DFT results

Crystal  Case  Functional  Remark  Result
aqueous cleavage of the Zn-O bond of Zn(OH)(H2O)2-OZn(OH)(H2O)2 (a cluster model of an oxide of In, Ga, Zn or Sn, such as IGZO or ITO) by HO2⁻ (keeping its O-O bond)  plus 3 explicit H2O, etchant conc. 1 M, route beginning with attachment of the incoming group to the metal  ωB97M-V/SMD//B3LYP-D4  this method missed its lab check; includes the metal's uptake of water; the metal may hold too few waters; forms with a further bridge, which can be much lower, were left out  ΔGRC relative to isolated reactants (T = 25 °C) -32.4 kJ/mol
H2PO4⁻-induced Si–O bond scission in Si(OSiH3)(CH3)2–OSiH3 (low-k OSG cluster model) in aqueous solution  extra explicit waters: 3, etchant: 1 M, mechanism: associative  r2SCAN-D4/SMD//B3LYP-D4  this method missed its lab check  ΔGRC relative to isolated reactants (T = 25 °C) 24.5 kJ/mol; free energy of the adduct intermediate relative to the isolated reactants at 25 °C 79.6 kJ/mol; Gibbs free energy of TS2 (Si–O bond cleavage with H transfer) relative to the separated reactants at 25 °C 79.8 kJ/mol; ΔG of the product complex vs. separated reactants (25 °C) 15.1 kJ/mol
reaction Ge(GeH3)(OH)2-GeH3 + H2O (Ge-Ge cleavage, aqueous, Ge cluster model)  1 M etchant, no further explicit water, direct path not via an adduct  PBE0-D3(BJ)/SMD//B3LYP-D4  this method missed its lab check  ΔGRC relative to isolated reactants (T = 25 °C) 7.5 kJ/mol; relative free energy of the transition state with respect to the separated reactants, Ge-O forms, Ge-Ge breaks and H transfers, 25 °C 163.3 kJ/mol; ΔG of the product complex vs. separated reactants (25 °C) 11.7 kJ/mol
Si-H bond oxidation by aqueous ClO⁻ (SiGe cluster model SiH(GeH3)2-H)  reactants plus 3 explicit H2O, etchant conc. 1 M, multistep oxidative route  ωB97M-V/C-PCM//B3LYP-D4  this method missed its lab check  ΔGRC relative to isolated reactants (T = 25 °C) 44.1 kJ/mol; Gibbs free energy of the first transition state (Si-O bond formation) relative to the separated reactants at 25 °C 42.7 kJ/mol; free energy of the adduct intermediate relative to the isolated reactants at 25 °C 35.9 kJ/mol; ΔG(TS2) relative to separated reactants at 25 °C, H–O forms, Si–H breaks and O–Cl breaks 90.4 kJ/mol; ΔG of the product complex vs. separated reactants (25 °C) -370.5 kJ/mol
hydrolysis of Ge(SiH3)3–SiH3 (a cluster mimicking SiGe) at the Ge–Si bond promoted by NH3(aq)  3 more waters included explicitly, 1 mol dm⁻³ etchant, proceeds directly with no adduct  ωB97M-V/SMD//B3LYP-D4  this method missed its lab check  ΔGRC relative to isolated reactants (T = 25 °C) 31.8 kJ/mol; G(TS1) − G(separated reactants) for Ge-O formation and Ge-Si cleavage at 25 °C 186.4 kJ/mol; G(intermediate) − G(separated reactants) at 25 °C (bond broken, new group on the center) 159.7 kJ/mol; G(TS2) − G(separated reactants) for H transfer at 25 °C 171.5 kJ/mol; ΔG of the product complex vs. separated reactants (25 °C) 48.2 kJ/mol
Si–C bond breaking by HF2⁻ ions in aqueous solution for SiF3–C6H5, a cluster model of an unexposed or plasma-treated low-k dielectric film  extra explicit waters: 3, etchant: 1 M, mechanism: associative  PBE0-D3(BJ)/SMD//B3LYP-D4  this method missed its lab check  ΔGRC relative to isolated reactants (T = 25 °C) 29.8 kJ/mol; relative free energy ΔG of the adduct IM1 at 25 °C (separated reactants taken as zero) -5.7 kJ/mol; Gibbs energy change from the separated reactants to transition state 2 (formation of the Si–F bond accompanied by hydrogen transfer) at 25 °C 25.2 kJ/mol; ΔG(IM2) relative to isolated reactants (adduct, T = 25 °C) 13.9 kJ/mol; Gibbs free energy of TS3 relative to separated reactants, Si-C cleavage with H transfer, at 25 °C 82.4 kJ/mol; ΔG of the product complex vs. separated reactants (25 °C) -98.9 kJ/mol
Si-H bond oxidation by H2O2 with F⁻ ions in aqueous solution, Si(GeH3)3-H cluster model of SiGe  3 additional explicit water molecules, 1 M preassociated etchant, stepwise oxidation  r2SCAN-D4/SMD//B3LYP-D4  this method missed its lab check  ΔGRC relative to isolated reactants (T = 25 °C) 24.8 kJ/mol; Gibbs free energy of the first transition state (Si-F bond formation) relative to the separated reactants at 25 °C 60.9 kJ/mol; free energy of the adduct intermediate relative to the isolated reactants at 25 °C 49.8 kJ/mol; Gibbs energy at 25 °C of the second activated complex (formation of H–O, scission of Si–H and O–O, transfer of hydrogen) taking the separated reactants as zero 87.9 kJ/mol; ΔG of the product complex vs. separated reactants (25 °C) -383.3 kJ/mol
OH⁻-mediated Zr–O bond scission in the ZrO2 model cluster ZrF3-OZr(OH)3 in water  hydrolysis in 1 M etchant with 3 extra explicit solvent waters  PBE0-D3(BJ)/SMD//B3LYP-D4  this method missed its lab check; includes the metal's uptake of water; the metal may hold too few waters; forms with a further bridge, which can be much lower, were left out  ΔGRC relative to isolated reactants (T = 25 °C) -131.7 kJ/mol; free energy change from the separate reactants to the Zr-O bond-breaking transition state at 25 °C -75.2 kJ/mol
aqueous cleavage of the Si-P bond of SiF3-PH2 (a cluster model of phosphorus-doped silicon) by F⁻  extra explicit waters: 3, etchant: 1 M, mechanism: associative  ωB97M-V/SMD//B3LYP-D4  this method missed its lab check  ΔGRC relative to isolated reactants (T = 25 °C) 36.5 kJ/mol; relative free energy ΔG of the adduct IM1 at 25 °C (separated reactants taken as zero) -24.4 kJ/mol; ΔG(separated reactants → transition state 2) for forming the Si–O bond at 25 °C -8.1 kJ/mol; ΔG(IM2) relative to isolated reactants (adduct, T = 25 °C) -14.3 kJ/mol; Gibbs free energy at 25 °C of the 3rd activated complex (Si-P bond scission plus 3 hydrogen transfers) minus that of the isolated reactants 34.7 kJ/mol; ΔG of the product complex vs. separated reactants (25 °C) -109.2 kJ/mol
the aqueous cleavage of the Si-O bond of Si(CH2CH2CF3)(CH3)2-OSiH3 (a cluster model of a silylated oxide or low-k film) by water (helped by H3PO4)  3 further explicit waters, etchant at 1 mol/L, direct path with no adduct  ωB97M-V/C-PCM//B3LYP-D4  this method missed its lab check  ΔGRC relative to isolated reactants (T = 25 °C) 32.7 kJ/mol; free energy of activation (ΔG‡) measured from the separate reactants for replacing one Si-O bond by a new Si-O bond with 2 hydrogen transfers at 25 °C 114.8 kJ/mol; ΔG of the product complex vs. separated reactants (25 °C) 37.1 kJ/mol
the aqueous cleavage of the Ge-Si bond of GeH2-Si on an edge of a ten-atom cage cut from silicon and capped with H, as on a (100) face, with Si elsewhere (a cluster model of SiGe) by F⁻  3 further explicit waters, etchant at 1 mol/L, direct path with no adduct  ωB97M-V/SMD//B3LYP-D4  this method missed its lab check  ΔGRC relative to isolated reactants (T = 25 °C) 31.6 kJ/mol; Gibbs energy of the first transition state relative to the separated reactants (Ge-F forms, Ge-O forms and Ge-Si breaks, 25 °C) 148.6 kJ/mol; G(intermediate) − G(separated reactants) at 25 °C (bond broken, new group on the center) 145.0 kJ/mol; Gibbs free energy of TS2 (Ge–F bond cleavage with H transfer) relative to the separated reactants at 25 °C 156.7 kJ/mol; ΔG of the product complex vs. separated reactants (25 °C) 68.3 kJ/mol
acidic Si–O hydrolysis (cluster: Si(OSiH3)(OH)2-OSiH3, model for: SiO2, etchant: aq. H3O⁺)  extra explicit waters: 2, etchant: 1 M, mechanism: associative  LC-ωPBE-D3(BJ)/SMD//B3LYP-D4  this method missed its lab check; probably too high, as the hydronium must stay beside the bond  ΔGRC relative to isolated reactants (T = 25 °C) 24.9 kJ/mol; ΔG_TS1 referenced to the separate reactants (Si–O bond making and H transfer, T = 25 °C) 83.1 kJ/mol; free energy of the adduct intermediate relative to the isolated reactants at 25 °C 72.0 kJ/mol; Gibbs free energy of TS2 (Si–O bond cleavage with H transfer) relative to the separated reactants at 25 °C 85.8 kJ/mol; ΔG of the product complex vs. separated reactants (25 °C) 45.4 kJ/mol